Calculated properties

Q: What does r2SCAN give for an In atom (with a share of the trapped electrons; neighbours O at 2.20, 2.28 and 2.45 Å; H at 2.43 Å; nearest metal Zn at 3.08 Å; 1.79 Å from the defect) at an O vacancy holding one H (charge -1; as H on metal; the missing O was bonded to 2 In, 1 Ga and 1 Zn; nearest metals In at 1.8 Å, In at 2.2 Å, Ga at 2.4 Å, Zn at 2.8 Å and Zn at 3.4 Å) in a-In–Ga–Zn–O with cation ratio In:Ga:Zn = 2:1:3 (remark: such values missed their lab check, which had only other elements; a learned potential made the glass; it may ionize in a larger cell; metals trap two of the electrons, and in HSE06 such forms are almost never as stable as charge +1; includes a lasting rearrangement of the glass)?
A: The quadrupole coupling C_Q of ¹¹⁵In is -288 MHz and the field-gradient asymmetry η is 0.73.

Q: What does DD-RSH-CAM give for vanadium incorporated on the Mg sublattice in rutile magnesium fluoride (space group P42/mnm, No. 136) (remark: less sure for a partly filled d or f shell; the carriers may be the host's own; a charge may not be stable; the host's gap may be too wide; this method missed its lab check)?
A: The transition level above valence band (+3/+2) is 1.18 eV and the transition level below conduction band (+3/+2) is 13.04 eV.

Q: What does r2SCAN ΔSCF on HSE06 geometries give for a Si atom (bonded to 1 O at 1.61 Å and 3 Si at 2.33 Å; bonded to the added O; 6.4 Å into the Si from the interface) at interstitial O (charge 0; 7.9 Å into the Si from the interface) in a stack of Si(110) with an overlayer of SiO2 (remark: atoms' shifts narrowly missed their lab check; one small model of the interface; the frozen core made Si's shifts 12% too large in test molecules)?
A: The core-level Si 2p binding-energy shift (relative to the same atom without the defect) is 0.59 eV.

Task: estimate the RPBE on r2SCAN+rVV10 geometries result for a zero-bias junction of FE HfO2(001) (Pca2_1) with Ti-terminated TiN(111) on both sides (8 cation planes thick, rock-salt TiN strained to fit the film, abrupt single-domain model, polarization counted from cubic fluorite, with 1 O removed for each outermost cation at its top interface, polarized toward the top interface) (remark: not checked against measurements; an energy is sensitive to spin; includes any change in the interface's reconstruction).
Answer: energy change from the stoichiometric interface (relative to O2 at 0 K, uncorrected) 4.78 eV per O removed

Task: estimate the r2SCAN-D4/SMD//B3LYP-D4 result for Si–O bond cleavage in SiF3-OGa(OH)2(H2O) (gallium silicate cluster model) by OH⁻ in aqueous solution (with 3 extra explicit water molecules and 1 M etchant, via an associative route) (remark: this method missed its lab check; includes the metal's uptake of water; the metal may hold too few waters; forms with a further bridge, which can be much lower, were left out).
Answer: Gibbs energy of the reactant complex relative to the separated reactants (25 °C) -69.5 kJ/mol, Gibbs energy of the first transition state relative to the separated reactants (Si-O forms, 25 °C) -56.1 kJ/mol, Gibbs energy of the first intermediate relative to the separated reactants (adduct, 25 °C) -63.2 kJ/mol, Gibbs energy of the second transition state relative to the separated reactants (H transfer, 25 °C) -62.5 kJ/mol, Gibbs energy of the second intermediate relative to the separated reactants (adduct, 25 °C) -76.2 kJ/mol and Gibbs energy of the third transition state relative to the separated reactants (H transfer, 25 °C) -77.8 kJ/mol

Task: estimate the r2SCAN+rVV10 result for monolayer AlS (GaSe type) on monolayer HfS2, antiparallel-stacked, AbC BaaB (site letters run upward, cations lowercase and anions uppercase, layers constrained to equal in-plane lattice constants) (remark: not checked against measurements).
Answer: valence band maximum relative to the vacuum above (at 0.30 of the way from Γ to K) -6.302 eV, share of the valence band maximum on layer 1 from the bottom 9 %, share of the valence band maximum on layer 2 from the bottom 91 %, conduction band minimum relative to the vacuum above (at M) -5.154 eV, share of the conduction band minimum on layer 1 from the bottom 100 % and share of the conduction band minimum on layer 2 from the bottom 0.00 %

Task: estimate the DD-PBE0 on HSE06 geometries result for the La(Hf)–C(O) complex in ordered Hf0.5Zr0.5O2 (space group Pc, No. 7) (polar orthorhombic phase, Hf and Zr in alternate (001) planes, charge 0, spin 1/2, on the O site with 2 Hf and 2 Zr at a mean 2.19 Å, about C1 symmetry, nucleus: Hf with 6 O at 2.00 to 2.30 Å and 1 C at 2.17 Å, 2.17 Å from the atom with the most spin) (remark: this charge is never the stable one).
Answer: net spin on the atom (in its Voronoi cell) 0.021 electrons

Task: estimate the r2SCAN result for Zn at the Σ9 (114)[1-10] symmetric tilt grain boundary in fcc Ir (Ir-site substitution, solute areal density 0.8 nm⁻²) (remark: a lower structure may exist).
Answer: shortest Zn-Ir distance 2.55 Å, Bader charge of the Zn solute 0.64 e and expansion normal to the boundary, relative to the clean one -0.01 Å

Task: estimate the r2SCAN molecular dynamics result for a knocked-on indium atom in ordered In0.5Ga0.5As ([1 0.68 -0.52] kick in CuAu-ordered zinc blende, 144-atom cell, T = 0 K, struck atom bonded to 4 As, 62° from the nearest bond, line passing 1.3 Å from the As atom 4.7 Å ahead) (remark: not checked against measurements; from the kinematics of one head-on collision with a free atom).
Answer: minimum H ion energy to give the threshold recoil (for any lasting damage) 301 eV, minimum He ion energy to give the threshold recoil (for any lasting damage) 79.9 eV, minimum B ion energy to give the threshold recoil (for any lasting damage) 33.1 eV, minimum F ion energy to give the threshold recoil (for any lasting damage) 21.3 eV, minimum Ar ion energy to give the threshold recoil (for any lasting damage) 13.6 eV and minimum As ion energy to give the threshold recoil (for any lasting damage) 10.9 eV

Q: What does PBEsol give for randomly placed B atoms on Si sites in CoSi (space group P213) (12.0 per 100 lattice sites, or 24% of the Si sites, begun with parallel moments)?
A: The density is 6.90 g/cm³ and the volume change from the perfect crystal with as many sites (uncertain by 0.5 points or more) is -5.4 %.

Task: estimate the HSE06 on r2SCAN geometries result for an O atom (bonded to 1 In and 2 Ga; 2.94 Å from the defect) at an O vacancy holding one H (charge -1; as H on metal; the missing O was bonded to 1 In and 2 Ga; nearest metals Ga at 1.5 Å, In at 1.6 Å, Ga at 2.3 Å, Ga at 3.3 Å and In at 3.4 Å) in a-InGaO (In:Ga = 1:2) (remark: such values missed their lab check; a learned potential made the glass; metals trap two of the electrons, and in HSE06 such forms are almost never as stable as charge +1).
Answer: quadrupole coupling C_Q of ¹⁷O 5.89 MHz

Task: estimate the r2SCAN result for the V(O)–Sr(Hf) complex in baddeleyite-type hafnium dioxide (charge 0, on the O site with 3 Hf at 2.04 to 2.14 Å, atom: Sr with 7 O at 2.27 to 3.09 Å, part of the defect).
Answer: Bader charge of Sr (ground state) 1.59 e

Q: What does LAK on r2SCAN geometries give for an O atom (bonded to 1 Ga and 2 Zn; 3.79 Å from the defect) at an O vacancy with one H 2.8 Å away (charge -1; as H on metal; the missing O was bonded to 1 Ga and 2 Zn; the metals nearest to the vacant site are Zn at 1.5 Å, Ga at 1.6 Å, Zn at 1.9 Å, Zn at 3.2 Å and Zn at 3.5 Å) in amorphous Ga-Zn oxide (Ga:Zn = 1:5) (remark: such values missed their lab check; a learned potential made the glass; metals trap two of the electrons, and in HSE06 such forms are almost never as stable as charge +1)?
A: The quadrupole coupling C_Q of ¹⁷O is 5.26 MHz.

Q: What does binary-encounter-Bethe (BEB) theory on G0W0 levels//ωB97X-D3(BJ) give for gaseous Ti(NEtMe)4 (name: tetrakis(ethylmethylamido)titanium) (remark: not checked against measurements)?
A: The peak total electron-impact ionization cross section is 52.2 Å² and the electron energy at the peak of the ionization cross section is 72 eV.

Task: estimate the r2SCAN result for an α-In2Se3-type monolayer of Ga2S2Se (S-Ga-Se-Ga-S from the bottom) (relaxed from a polar start, fourfold metal below and sixfold above) (remark: not checked against measurements).
Answer: valence band maximum relative to the vacuum above -6.513 eV and conduction band minimum relative to the vacuum above -5.138 eV

Task: estimate the ωB97X-D3(BJ) result for the transition state of the gas-phase ligand exchange SiHCl3 + BBr3 → SiHBrCl2 + BBr2Cl (singlet path).
Answer: magnitude of the imaginary frequency 122 cm-1 and total Hirshfeld charge on the first reactant's atoms 0.12 e

Task: estimate the ωB97M-V/SMD//B3LYP-D4 with no outer waters result for the triply charged cation [Ga(C4H13N3)(H2O)3]³⁺ in water (octahedral, singlet, ligand bound by 3 amine N; ligand, in any protonation state: diethylenetriamine).
Answer: lowest Wiberg bond order from Ga to the ligand's amine N 0.43, highest Wiberg bond order from Ga to the ligand's amine N 0.46, lowest Wiberg bond order from Ga to water 0.37 and highest Wiberg bond order from Ga to water 0.39

Task: estimate the transition-state theory on r2SCAN+rVV10 with PBEsol's prefactor result for an isolated Pt adatom at the A step of stepped Ru(0001) (square microfacet) (remark: this method missed its lab check on barriers; the slab's magnetism may be an artefact).
Answer: rate per path of hopping along the step's foot (25 °C) 0.15 s⁻¹, rate per path of hopping along the step's foot (100 °C) 72 s⁻¹, rate per path of hopping along the step's foot (250 °C) 84000 s⁻¹ and rate per path of hopping along the step's foot (400 °C) 4.2e+06 s⁻¹

Task: estimate the HSE06 ΔSCF on r2SCAN geometries result for a Ga atom (with a share of the trapped electrons; neighbours O at 1.85, 1.87 and 1.90 Å; nearest metal In at 2.80 Å; 1.52 Å from the defect) at an O vacancy with one H 2.1 Å away (charge -1; as H on metal; the missing O was bonded to 2 In and 1 Ga; the metals nearest to the vacant site are Ga at 1.5 Å, In at 1.7 Å, In at 2.3 Å, Ga at 3.8 Å and In at 3.9 Å) in a-In–Ga–Zn–O with cation ratio In:Ga:Zn = 2:1:1 (remark: not checked against measurements; a learned potential made the glass; metals trap two of the electrons, and in HSE06 such forms are almost never as stable as charge +1; without the cell's charged background, about 0.2 eV higher per unit of positive charge).
Answer: core-level Ga 2p binding-energy shift (relative to its element's mean in the defect-free film) -0.29 eV

Task: estimate the ωB97M-V/SMD//B3LYP-D4 result for the aqueous cleavage of the Si-N bond of Si(OSiH3)(NH2)2-NHSiH3 (a cluster model of silicon oxynitride) by water (helped by NH3) (3 further explicit waters, etchant at 1 mol/L, associative path) (remark: this method missed its lab check; in ωB97M-V/SMD it lies below a neighboring minimum, so is no barrier from that side).
Answer: Gibbs energy of the second transition state relative to the separated reactants (H transfer, 25 °C) 47.6 kJ/mol, Gibbs energy of the third transition state relative to the separated reactants (H transfer, 25 °C) 44.9 kJ/mol and Gibbs energy of the fifth transition state relative to the separated reactants (H transfer, 25 °C) 40.4 kJ/mol

Q: What does r2SCAN+rVV10 give for a zero-bias junction of w-Zn0.67Mg0.33O(0001) with Rh-terminated RhAl(001) on both sides (monodomain layer 8 cation planes thick, lower-fraction cation ordered into zigzag chains, abrupt junctions, RhAl (CsCl prototype) strained to be commensurate with the layer) (remark: this method missed its lab check; the electrode is strained by up to 5.8%; includes any change in the interface's bonding)?
A: The change in the electron barrier on polarization switching (pointing away from the electrode minus toward it) is -0.22 eV and the effective screening length is -0.012 Å.

Task: estimate the r2SCAN ΔSCF result for Ni(i) in 4H-silicon carbide (4H polytype, charge 0, atom: Si with 4 C at 1.86 to 1.97 Å and 1 Ni at 2.26 Å, 2.3 Å from the defect) (remark: such values missed their lab check; the frozen core may make Si's shifts 10 to 20% too large).
Answer: core-level Si 2p binding-energy shift (relative to the same site in the perfect crystal) 0.10 eV, core-level Si 2p binding-energy shift (relative to the mean over Si's sites in the perfect crystal) 0.08 eV, initial-state part of the Si 2p shift (relative to the same site in the perfect crystal) 0.18 eV and final-state (screening) part of the Si 2p shift (relative to the same site in the perfect crystal) -0.08 eV

Task: estimate the r2SCAN result for scandium trialuminide (Al3Sc) (space group Pm-3m, No. 221) (L1₂ structure, shear on (111) along [-1-12], all other stresses relaxed).
Answer: volume change (at 1.4% shear strain) 0.0 %, volume change (at 3.5% shear strain) 0.1 %, volume change (at 7% shear strain) 0.4 %, volume change (at 10.5% shear strain) 0.9 %, volume change (at 14% shear strain) 1.7 % and volume change (at 17.5% shear strain) 2.6 %

Task: estimate the r2SCAN result for Os diffusing by the vacancy mechanism in metallic rhodium (Rh) (space group Fm-3m, No. 225) (on the Rh sublattice, in a pair with one Rh vacancy).
Answer: Bader charge of Os (in the lowest state) 0.17 e, magnetic moment of Os (in the lowest state) 0 μB, relaxation volume (in the lowest state) -4.7 Å³ and shortest Os-Rh distance (in the lowest state) 2.65 Å

Q: What does B2GP-PLYP-D3(BJ)//ωB97X-D3(BJ) give for the gas-phase dissociative ionization e⁻ + YCp2Br → YCp2 + Br⁺ + 2 e⁻ (remark: not checked against measurements)?
A: The thermochemical threshold energy at 0 K is 16.67 eV.

Task: estimate the HSE06 result for Cr(Al) in ordered Ga0.875Al0.125As (space group F-43m, No. 216) (atomically ordered alloy).
Answer: distance from the Cr atom to its nearest neighbour, As (charge +1) 2.44 Å, displacement of the Cr atom from the lattice site (charge +1) 0.06 Å, distance from the Cr atom to its nearest neighbour, As (charge 0) 2.46 Å, displacement of the Cr atom from the lattice site (charge 0) 0.04 Å, distance from the Cr atom to its nearest neighbour, As (charge -1) 2.47 Å and displacement of the Cr atom from the lattice site (charge -1) 0.05 Å

Q: What does HSE06 on r2SCAN geometries give for an O atom (bonded to 2 In and 2 Zn; 2.63 Å from the defect) at an O vacancy holding two H (charge +2; as one H on metal and a hydroxyl; the missing O was bonded to 2 In and 2 Zn; nearest metals In at 2.1 Å, Zn at 2.1 Å, Zn at 2.4 Å, In at 2.8 Å and Zn at 3.0 Å) in a-InZnO (In:Zn = 1:2) (remark: such values missed their lab check; a learned potential made the glass)?
A: The quadrupole coupling C_Q of ¹⁷O is 2.27 MHz.

Q: What does r2SCAN give for Sn_Zn point defect close to the interface of amorphous Al2O3 on amorphous InGaZn4O7 (1.4 Å deep in the a-InGaZn4O7 layer measured from interface 2, bonded to 4 O) (remark: one site in one model; includes a wider rearrangement of the stack; not converged with the cell's size; the same calculation in HSE06 missed its lab check)?
A: The effective correlation energy U (charge +1) is -0.64 eV.

Q: What does r2SCAN give for OsSi (space group Pm-3m) (remark: not checked against measurements)?
A: The bulk ballistic conductance per area at 300 K (along [111]) is 0.470 ×10¹⁵ S/m².

Q: What does PBEsol on rescaled r2SCAN geometries give for (100) cleavage through a layer of substitutional P on Cu sites in copper (Cu) (space group Fm-3m, No. 225) (Γ_P = 3.92 nm⁻² (1 per 4 primitive 2D cells), cell charge q = 0, cleaved between atomic planes spaced by 1.79 Å) (remark: the same calculation in r2SCAN missed its lab check)?
A: The change in the relaxed work of separation per P atom (its segregation energy from the crystal to the new surface, negative if it embrittles) is -0.74 eV and the relative change in the relaxed work of separation (from the pure crystal's) is -12.8 %.

Task: estimate the r2SCAN result for an O atom (bonded to 1 Ga and 3 Zn; 3.08 Å from the defect) at an O vacancy with one H 2.5 Å away (charge -1; as H on metal; the missing O was bonded to 1 Ga and 2 Zn; the metals nearest to the vacant site are Ga at 1.6 Å, Zn at 1.7 Å, Zn at 2.2 Å, Ga at 2.9 Å and Ga at 3.3 Å) in a-GaZnO (Ga:Zn = 1:1) (remark: such values missed their lab check; a learned potential made the glass; metals trap two of the electrons).
Answer: quadrupole coupling C_Q of ¹⁷O 1.90 MHz and field-gradient asymmetry η 0.89

Task: estimate the TASK result for C_i near the interface of nitrided SiO2 with polar-face 4H-SiC (1.8 Å into the amorphous SiO2 from interface 1, the Si face, (0001), of 4H-SiC against nitrided SiO2, bonded to 1 C + 1 H at charge +2, bonded to 1 C + 2 Si at charge -2) (remark: one site in one model; one charge is only metastable; the defect moves or rebonds away from this site; the same calculation in HSE06 missed its lab check).
Answer: transition level above valence band of 4H-SiC (0/-1) 3.26 eV